reaction Ru(CH2CHCH2)2(cod)(g) + 3 CH3CH(CH3)OH(g) → Ru(s) + 3 CH3C(CH3)O(g) + 14/3 CH3CHCH2(g), cod: 1,5-cyclooctadiene by r2SCAN+rVV10//rev-vdW-DF2 (remark: this method missed its lab check, putting depositions too far uphill) => electronic reaction energy 1.11 eV, reaction free energy with each gas at 1 bar (200 °C) -3.22 eV, reaction free energy with each gas at 1 bar (300 °C) -4.03 eV, reaction free energy with each gas at 1 bar (400 °C) -4.84 eV
reaction Mo(N(CH3)2)4(g) + 4 H2(g) → Mo(s) + 2 N2(g) + 8 CH4(g) by rev-vdW-DF2 (remark: this method missed its lab check, putting depositions too far uphill) => electronic reaction energy -5.83 eV, reaction free energy with each gas at 1 bar (200 °C) -9.29 eV, reaction free energy with each gas at 1 bar (300 °C) -10.02 eV, reaction free energy with each gas at 1 bar (400 °C) -10.74 eV
the reaction Rh(acac)(cod)(g) + 11/2 N2H4(g) → Rh(s) + 11 HCN(g) + 2 CO(g) + 15 H2(g), acac: acetylacetonate, cod: 1,5-cyclooctadiene by optB88-vdW//rev-vdW-DF2 (remark: this method missed its lab check, putting depositions too far uphill) => electronic reaction energy 15.64 eV, reaction free energy with each gas at 1 bar (200 °C) -3.14 eV, reaction free energy with each gas at 1 bar (300 °C) -6.19 eV, reaction free energy with each gas at 1 bar (400 °C) -9.28 eV